{"compound": "trigonal V4As2CN", "space_group": "#164", "method": "r2SCAN", "E_form [eV/atom]": -0.75}
{"compound": "cubic VMo", "space_group": "#221", "method": "PET-OMAD-S (machine-learned potential)", "E_form [eV/atom]": -0.13}
{"compound": "CsInRuH6", "space_group": "P312", "method": "RPA@r²SCAN", "E_form [eV/atom]": -0.09}
{"compound": "rhombohedral MgLa2SiO6", "space_group": "#148", "method": "MACE-MPA-0 (machine-learned potential)", "E_form [eV/atom]": -3.30}
{"compound": "tetragonal ordered Sr1.5Ca0.5SO", "space_group": "#123", "method": "HSE06", "E_form [eV/atom]": -2.27}
{"compound": "monoclinic ordered Au2Sn0.5Si0.5S3", "space_group": "#8", "method": "PBEsol", "E_form [eV/atom]": -0.23}
{"compound": "CdSc3N", "space_group": "Pm-3m", "method": "PET-OMat-S (machine-learned potential)", "E_form [eV/atom]": -1.01}
{"compound": "kusachiite (copper bismuth oxide)", "method": "r²SCAN+D3(BJ)-ATM", "remark": "not the ground state; doubtful: it includes the strain energy of another functional's geometry", "E_form [eV/atom]": -1.19}
{"compound": "orthorhombic Ta2WTiC4", "space_group": "#65", "method": "HSE06", "remark": "doubtful: it includes the strain energy of another functional's geometry", "E_form [eV/atom]": -0.62}
{"compound": "rhombohedral Ba2AuN", "space_group": "#160", "method": "optB88-vdW", "remark": "doubtful: it includes the strain energy of another functional's geometry", "E_form [eV/atom]": -0.89}
{"compound": "Mg3Hf2ZrO9", "space_group": "Cmmm", "method": "PBEsol", "E_form [eV/atom]": -2.68}
{"compound": "tetragonal SrCaSi", "space_group": "#131", "method": "r2SCAN", "E_form [eV/atom]": -0.47}